Crystal	Space group	System	Theory	Remark	Result
beta-Si3N4	P63/m	P on Si's site, charge -2, spin 1/2, about C1 symmetry, nucleus: N with 2 Si at 1.73 Å and 1 P at 1.76 Å, 1.76 Å from the atom with the most spin	r2SCAN on HSE06 geometries	this charge is never the stable one	¹⁴N NQCC -2.90 MHz; integrated spin magnetization in the atom's Voronoi volume 0.058 electrons
amorphous Al₂O₃ surface model (OH coverage = 7.2 nm⁻²)	-	band of the Si-O stretch of O bonded to Al and Si (mixed with the Al-O stretch of O bonded to Al and Si; one mode per cell) at the reacting site after the step O-H* + SiMe3(NMe2) → O-SiMe3* + HNMe2, 1.1 nm² supercell	rev-vdW-DF2	such values missed their lab check in r2SCAN+rVV10; one small patch, and a learned potential made the glass; the product may have lower forms	vibrational frequency in the harmonic approximation 1061 cm^-1
amorphous 4:2:3 indium-gallium-zinc oxide	-	In atom (neighbours O at 2.01, 2.08 and 2.08 Å; H at 1.83 Å; nearest metal Ga at 3.17 Å; 1.83 Å from the defect) at an O vacancy holding one H (charge -1; as H on metal; the missing O was bonded to 2 In and 2 Zn; nearest metals In at 2.1 Å, Zn at 2.2 Å, Zn at 2.3 Å, In at 2.4 Å and In at 2.8 Å)	r2SCAN	not checked against measurements; a learned potential made the glass; it may ionize in a larger cell; metals trap two of the electrons, and in HSE06 such forms are almost never as stable as charge +1; without the cell's charged background, about 0.2 eV higher per unit of positive charge; with the core hole its sign may differ	initial-state ΔBE(In 1s) vs. the In mean in the defect-free film 0.74 eV; defect-induced initial-state shift in the In 1s binding energy of the same atom 0.43 eV
P substituting for Ru at the Σ3 (112)[11̄0] symmetric tilt grain boundary in CsCl-type RuAl	-	number of solute atoms per unit GB area = 1.15 nm⁻²	PBEsol	not checked against measurements	lowest segregation energy relative to the same kind of site in bulk RuAl (negative if bound) -1.07 eV
dissociation of adsorbed Al(CH₃)ClI into Al(CH₃)Cl* and I* on Al-terminated Al₃Ti(110)	-	-	harmonic transition-state theory on r2SCAN+rVV10//rev-vdW-DF2	the same calculation in rev-vdW-DF2 missed its lab check on barriers	log₁₀ of the forward rate constant k_f (s⁻¹) at 200 °C 12.0; log₁₀ of the forward rate constant k_f (s⁻¹) at 300 °C 12.0; log₁₀ of the forward rate constant k_f (s⁻¹) at 400 °C 12.0; log10 of the reverse rate coefficient in s⁻¹ per surface site at 300 °C, for unit coverages of the reacting species 12.0; log10 of the probability of reaction per surface impingement from the gas at 300 °C 0.0
HF-adsorbed a-InGaZnO₄ (12.0 HF/nm², initially bare surface)	-	removal of one surface atom as GaF3(g), surface unit cell of 1.16 nm²	RPBE//r2SCAN+rVV10	not checked against measurements; a rebuilt layer, which a real surface needn't reach; an upper bound; one patch of a glass that a learned potential made	minimum removal energy over the sites sampled, any ligands coming from the surface 1.81 eV
hydrogenated amorphous silicon carbide (SiC:H) with 42% H (modelled as Si40C44H60)	-	reaction Si-CH3 + H2O → Si-OH + CH4 of one molecule with one Si-CH3 bond, at one 1.88 Å bond picked as typical, with the attacked Si bonded to 1 H and 3 C, and the leaving C to 3 H and 1 Si at angles of 109°, 111° and 115° to the bond	PBE0-D3(BJ) on r2SCAN+rVV10 geometries	the same calculation in r2SCAN+rVV10 missed its lab check on reaction energies; the glass is a bond-switching model	reaction energy ΔE (from the isolated molecule and bare glass, byproduct released as gas, negative if favorable) -1.14 eV
bare Mo(110) surface	-	reaction imidazole → N2C3H3* + H* (by N-H scission), 1.12 nm² surface unit cell	optB88-vdW//r2SCAN+rVV10	not checked against measurements	ΔE, separated reactants → adsorbed products, annealed surface -2.62 eV
D023 Al3Zr(114) / 7 atomic planes of Ta-terminated rock-salt TaN(111) / D023 Al3Zr(114) junction	-	stack listed bottom to top, 1:7:1 surface unit cells, maximum strain 3.5%, twist between close-packed rows of successive crystals 26° then 26°, leads aligned	PBEsol	the same calculation in r2SCAN missed its lab check; an idealized interface	work of adhesion between the TaN and the upper Al₃Zr 3.90 J/m^2
Ti in place of one Si atom in the top plane of the Ni/Si-terminated NiSi(111) surface	-	axes b < a < c	RPBE on rescaled rev-vdW-DF2 geometries	the same calculation in rev-vdW-DF2 missed its lab check on pure metals	Ti_Si defect formation energy with chemical potentials from solid Ti and solid Si 0.15 eV; ΔE_seg (this site minus the equivalent site at 4.9 Å depth) -0.35 eV
polar orthorhombic (Pca21) ZrO₂ with Sb on 6.25% of the cation sites and compensating vacancies on 1.56% of the O sites	-	fully relaxed, one Zr₃₀Sb₂O₆₃ SQS, uniform shift-across (SA) switching path through Pbcm, O passing through the cation planes	r2SCAN+rVV10	not checked against measurements	transition-state energy for polarization switching, relative to the initial polar state 131.3 meV per formula unit; ΔE(reversed − initial), same dopant site occupancy 0.3 meV per formula unit; P_sp (half the switching charge along c) 68.4 μC/cm2
cubic yttrium(III) oxide	Ia3̄	V_O center, charge-state-specific ground-state geometry	r2SCAN	not checked against measurements	ε(2+/+) − E_v 2.27 eV; pressure coefficient of the (+2/+1) charge transition level with respect to the valence band edge -15 meV/GPa; linear pressure coefficient of E_CBM − ε(+2/+1) 42 meV/GPa
reaction of the OH⁻ anion with GeCl₃–OGeH₃ (model compound for GeO₂) that cleaves the Ge–O linkage in water	-	plus 3 explicit H2O, etchant conc. 1 M, proceeding associatively	PBE0-D3(BJ)/SMD//B3LYP-D4	this method missed its lab check	ΔG_RC relative to isolated reactants (T = 25 °C) 38.0 kJ mol⁻¹; ΔG‡(TS1) vs. separated reactants (Ge–O formation + H transfer, 25 °C) 49.5 kJ mol⁻¹; G(first intermediate, adduct) − G(separated reactants) at 25 °C -55.7 kJ mol⁻¹; ΔG‡(TS2) with respect to the separated reactants for Ge–O bond formation at 25 °C -26.6 kJ mol⁻¹; Gibbs energy ΔG of the 2nd intermediate (addition complex) relative to the infinitely separated reactants at 25 °C -33.0 kJ mol⁻¹; G_rel of the 3rd TS (2 H transfers, T = 25 °C, separated reactants as reference) -9.8 kJ mol⁻¹
amorphous 1:2:1 indium-gallium-zinc oxide	-	O atom (bonded to 2 Ga; to 3 Ga and 1 Zn without the defect; 3.93 Å from the defect) at an O vacancy (charge +2; the missing O was bonded to 3 Ga; nearest metals Ga at 2.0 Å, Ga at 2.1 Å, Ga at 2.2 Å, Zn at 2.7 Å and Zn at 3.1 Å)	r2SCAN	such values missed their lab check; a learned potential made the glass	NQCC C_Q for ¹⁷O -4.19 MHz; asymmetry parameter of the nuclear quadrupole interaction 0.80
ZrAu₃	Pmmn	a < b setting	r2SCAN	not checked against measurements	Sharvin conductance per unit area through the (111) plane 0.518 ×10¹⁵ S/m²; mean ballistic G/A, averaged over all planes 0.539 ×10¹⁵ S/m²
Mn(CO)₂⁻ formation by electron attachment to gas-phase MnCl(CO)₂ with loss of a neutral chlorine atom	-	-	ωB97M-V//ωB97X-D3(BJ)	not checked against measurements; a ground state's spin is unsure; spin-contaminated	thermochemical threshold E_th(0 K) 3.81 eV
amorphous 2:2:1 indium-gallium-zinc oxide	-	In atom (bonded to 5 O at 2.03 to 2.26 Å), non-defective cell, melt-quench realization 1	r2SCAN	such values missed their lab check, which had only other elements; a learned potential made the glass	C_Q(¹¹⁵In) -163 MHz; asymmetry parameter of the nuclear quadrupole interaction 0.32
hexagonal La2O3	P-3m1	Zr on La's site next to a vacancy of La, in the lowest form on its migration path	HSE06	a rival form or path lies close; not checked against measurements	min eig(P_ij), elastic dipole tensor, q = -2, E_F − E_VBM = 0 (positive for expansion) -4.4 eV; middle eigenvalue of the elastic dipole tensor, charge state -2, E_F at the valence band maximum (positive for lattice expansion) 1.1 eV; highest elastic dipole principal value for the defect with charge -2, Fermi level at the top of the valence band (expansion positive) 3.0 eV
freestanding HfO₂ membrane with (101) faces and 8 cation layers, derived from the polar oIII polymorph (Pca2_1)	-	polar direction c, surface excess of 1 O per 36 Å² on each side, as peroxo species	r2SCAN+rVV10	not checked against measurements; it may have no barrier to the lower form; only metastable; the k-mesh can miss a band edge	IP of the P+ surface 4.84 eV; ionisation energy at the polarisation's negative face 7.00 eV; electron affinity E_vac − E_C on the side with positive bound polarization charge 2.57 eV; electron affinity χ of the negatively poled surface 4.73 eV; calculated energy band gap (counting any surface states) 2.27 eV
4H-carborundum	P6₃mc	Fe_Si center, 4H polytype, charge -1, spin 5/2, on the hexagonal site of Si, about C3v symmetry, nucleus: Si with 4 C at 1.84 to 1.90 Å, 3.08 Å from the atom with the most spin, mean of 6 alike	HSE06	-	integrated spin magnetization in the atom's Voronoi volume 0.021 electrons; s contribution to the site's PAW-sphere spin magnetisation 0.002 electrons; p-projected spin magnetization within the atom's PAW sphere 0.004 electrons; d-orbital spin population in the atom's PAW sphere 0.006 electrons
HfF4(100)	-	reaction Hf* + 4 F* + 2 CH3COOH(g) → Hf vacancy + HfF2(CH3COO)2(g) + 2 HF(g) at a top Hf atom (originally bonded to 6 F), 1.52 nm² cell	rev-vdW-DF2//r2SCAN+rVV10	r2SCAN+rVV10 missed its lab check on which materials etch	overall reaction energy per atom removed 2.91 eV
bare Ru(0001) surface	-	(2,4-dimethylpentadienyl)(ethylcyclopentadienyl)ruthenium adsorbed on a full inhibitor layer of aniline (bound by aniline → C6H6N* + ½ H2; 1.9 per nm²), less one molecule per cell,, A = 1.57 nm², P = 10 Pa	transition-state theory on r2SCAN+rVV10	not checked against measurements; with estimated vibrations	base-10 logarithm of the equilibrium fractional coverage of the intact adsorbate at 250 °C, without reactions 0.0
bare Ru(0001) versus methylated amorphous SiO2 (a model of SiOCH), with 2.8 Si-CH3 and 1.4 OH per nm²	-	initial uptake of bis(ethylcyclopentadienyl)ruthenium after the inhibitor benzaldehyde (100 Pa; a layer with a one-molecule gap in each cell wherever it stays), precursor at 10 Pa	transition-state theory on rev-vdW-DF2//r2SCAN+rVV10 (no better than guessing on published processes)	this method missed its lab check on sticking probabilities; first steps on ideal surfaces, not a film's selectivity; one patch of a glass that a learned potential made; the slab may have a lower form; this approach missed its lab check on selectivity; uptake on Ru(0001) may be too high; uptake on SiOCH is rough	log10 of the relative uptake rate on Ru(0001) versus SiOCH at 250 °C 17.1; log10 of the relative uptake rate on Ru(0001) versus SiOCH at 350 °C 13.7
substitutional As at a top-layer Al site of the Al/Ir-terminated IrAl(110) surface	-	-	BEEF-vdW on rescaled rev-vdW-DF2 geometries	the same calculation in rev-vdW-DF2 missed its lab check on pure metals	substitution energy E_sub with AsH₃ gas minus 3/2 H₂ as the As reservoir and solid Al as the Al reservoir 0.09 eV; ΔE_seg (this site minus the equivalent site at 4.4 Å depth) -2.66 eV